LDA run on rhombohedral Ga2In5As2Sb5 in R3m, neutral missing In atom (V_In) (site 4 of 5), 42 atoms per supercell, pure elements as reference (remark: doubtful: it includes the strain energy of another functional's geometry) finished: E_form = 2.42 eV
r2SCAN run on monoclinic CoRhRuMo in Pm, neutral missing Ru atom (V_Ru) (next to 2 Co, 4 Mo, 4 Rh and 2 Ru), 32 atoms per supercell, pure elements as reference (remark: doubtful: the cells may be in different spin or electronic states, so their differences needn't come from the stated change) finished: E_form = 2.43 eV
PET-OMat-S (machine-learned potential) run on Ba4SrSn3O12 in Im-3m, neutral Sr-on-Ba antisite, 40-atom cell, from the pure elements finished: E_form = 0.31 eV
rev-vdW-DF2 run on orthorhombic Pt2B in Fddd, neutral H in an interstitial position (H_i), 24-atom simulation cell, B-rich chemical potentials (remark: doubtful: it includes the strain energy of another functional's geometry) finished: E_form = 0.66 eV
HSE06+D3(BJ) run on orthorhombic Ga3InSe4 in Pmm2, neutral Ga antisite on the In site (Ga_In), 32 atoms per supercell, pure elements as reference (remark: doubtful: it includes the strain energy of another functional's geometry) finished: E_form = -0.03 eV
SevenNet-0+D3(BJ) (machine-learned potential) run on hexagonal WSTe in P-6m2, neutral S antisite on the W site (S_W) (next to 6 S), 24 atoms per supercell, pure elements as reference finished: E_form = 3.80 eV
r2SCAN run on tetragonal W3V2Ta in P4/mmm, neutral C in an interstitial position (C_i), 24 atoms per supercell, pure elements as reference finished: E_form = -0.47 eV
r2SCAN run on monoclinic Zn3Au2Sc2 in C2/m, neutral Zn self-interstitial (Zn_i), 28 atoms per supercell, pure elements as reference finished: E_form = 0.69 eV